Simulation summary

Q: What does r2SCAN+rVV10 give for MoOCl4 adsorbed on bare Rh(111) (coverage 1.01 per nm², intact) (remark: at best metastable, as a reacted form is lower in r2SCAN+rVV10)?
A: The distortion energy of the surface on adsorption is 0.18 eV, the deformation energy of the adsorbate is 0.99 eV, the adsorbate-surface interaction energy E_int at the adsorbed geometry is -4.94 eV, the non-local van der Waals contribution to the adsorption energy is -0.90 eV, the change in vibrational zero-point energy (ZPE) due to adsorption is -0.01 eV and the highest normal-mode wavenumber of the adsorbate in the harmonic approximation is 978 1/cm.

Q: What does r2SCAN+rVV10 give for CH3 on a distorted clean cubic TaN(100) surface (coverage 0.65 per nm², intact) (remark: the thin slab distorts; the surface is metastable, as it has a lower form)?
A: The distortion energy of the surface on adsorption is 0.41 eV, the deformation energy of the adsorbate is 0.42 eV, the adsorbate-surface interaction energy E_int at the adsorbed geometry is -3.38 eV, the non-local van der Waals contribution to the adsorption energy is -0.15 eV, the change in vibrational zero-point energy (ZPE) due to adsorption is 0.13 eV and the highest normal-mode wavenumber of the adsorbate in the harmonic approximation is 3057 1/cm.

Q: What does r2SCAN+rVV10 give for SiH4 adsorbed on Si0.5Ge0.5(100), with OH on each dimer's Si and H on its Ge, on alternate sides of the row (coverage 0.82 per nm², intact) (remark: one random arrangement of the alloy)?
A: The distortion energy of the surface on adsorption is 0.01 eV, the deformation energy of the adsorbate is 0.02 eV, the adsorbate-surface interaction energy E_int at the adsorbed geometry is -0.32 eV, the non-local van der Waals contribution to the adsorption energy is -0.16 eV, the change in vibrational zero-point energy (ZPE) due to adsorption is 0.06 eV and the highest normal-mode wavenumber of the adsorbate in the harmonic approximation is 2256 1/cm.

Q: What does r2SCAN+rVV10 give for HfI4 on clean β-Mo2N(001) (coverage 0.69 per nm², intact) (remark: the surface is metastable, as it has a lower form)?
A: The distortion energy of the surface on adsorption is 0.66 eV, the deformation energy of the adsorbate is 3.04 eV, the adsorbate-surface interaction energy E_int at the adsorbed geometry is -8.79 eV, the non-local van der Waals contribution to the adsorption energy is -1.15 eV, the change in vibrational zero-point energy (ZPE) due to adsorption is 0.01 eV and the highest normal-mode wavenumber of the adsorbate in the harmonic approximation is 149 1/cm.

Task: estimate the r2SCAN+rVV10 result for trisilylamine adsorbed on TiN(111), with a full layer of NH in the places of the next N (coverage 1.08 per nm², intact) (remark: an idealized termination).
Answer: distortion energy of the surface on adsorption 0.00 eV, deformation energy of the adsorbate 0.05 eV, adsorbate-surface interaction energy E_int at the adsorbed geometry -0.56 eV and non-local van der Waals contribution to the adsorption energy -0.41 eV

Q: What does r2SCAN+rVV10 give for Hf(NEtMe)4 adsorbed on α-cristobalite SiO2(101) with 4.9 single silanols per nm² (coverage 0.61 per nm², intact) (remark: at best metastable, as a reacted form is lower in r2SCAN+rVV10)?
A: The distortion energy of the surface on adsorption is 0.34 eV, the deformation energy of the adsorbate is 0.26 eV, the adsorbate-surface interaction energy E_int at the adsorbed geometry is -1.69 eV and the non-local van der Waals contribution to the adsorption energy is -0.66 eV.

Q: What does r2SCAN+rVV10 give for XeF2 adsorbed on a free monolayer of MoS2 (coverage 0.72 per nm², intact)?
A: The distortion energy of the surface on adsorption is 0.00 eV, the deformation energy of the adsorbate is 0.00 eV, the adsorbate-surface interaction energy E_int at the adsorbed geometry is -0.27 eV, the non-local van der Waals contribution to the adsorption energy is -0.19 eV, the change in vibrational zero-point energy (ZPE) due to adsorption is 0.01 eV and the highest normal-mode wavenumber of the adsorbate in the harmonic approximation is 537 1/cm.

Task: estimate the r2SCAN+rVV10 result for MoCl5 on a Si(100)-(2×1) slab whose dimers each hold one NH2 and one H, with all NH2 on the same side of the row (coverage 0.85 per nm², intact) (remark: partly dissociated, with a bond stretched by over 18%; a bond of the surface opens).
Answer: distortion energy of the surface on adsorption 1.69 eV, deformation energy of the adsorbate 2.04 eV, adsorbate-surface interaction energy E_int at the adsorbed geometry -5.53 eV, non-local van der Waals contribution to the adsorption energy -0.58 eV, change in vibrational zero-point energy (ZPE) due to adsorption 0.01 eV and highest normal-mode wavenumber of the adsorbate in the harmonic approximation 484 1/cm

Q: What does r2SCAN+rVV10 give for imidazole adsorbed on bare Cu(111) (coverage 1.14 per nm², intact)?
A: The distortion energy of the surface on adsorption is 0.08 eV, the deformation energy of the adsorbate is 0.04 eV, the adsorbate-surface interaction energy E_int at the adsorbed geometry is -1.15 eV and the non-local van der Waals contribution to the adsorption energy is -0.32 eV.

Task: estimate the r2SCAN+rVV10 result for Ru(EtCp)2 adsorbed on Ru(0001), with a full layer of H in fcc hollows (coverage 0.99 per nm², intact).
Answer: distortion energy of the surface on adsorption 0.00 eV, deformation energy of the adsorbate 0.01 eV, adsorbate-surface interaction energy E_int at the adsorbed geometry -0.91 eV and non-local van der Waals contribution to the adsorption energy -0.76 eV

Q: What does r2SCAN+rVV10 give for PH3 adsorbed on a free monolayer of WS2 (coverage 0.72 per nm², intact)?
A: The distortion energy of the surface on adsorption is 0.00 eV, the deformation energy of the adsorbate is 0.00 eV, the adsorbate-surface interaction energy E_int at the adsorbed geometry is -0.17 eV, the non-local van der Waals contribution to the adsorption energy is -0.12 eV, the change in vibrational zero-point energy (ZPE) due to adsorption is 0.03 eV and the highest normal-mode wavenumber of the adsorbate in the harmonic approximation is 2400 1/cm.

Task: estimate the r2SCAN+rVV10 result for PH3 adsorbed on a free sheet of graphene (coverage 0.77 per nm², intact).
Answer: distortion energy of the surface on adsorption 0.00 eV, deformation energy of the adsorbate 0.00 eV, adsorbate-surface interaction energy E_int at the adsorbed geometry -0.19 eV, non-local van der Waals contribution to the adsorption energy -0.11 eV, change in vibrational zero-point energy (ZPE) due to adsorption 0.03 eV and highest normal-mode wavenumber of the adsorbate in the harmonic approximation 2396 1/cm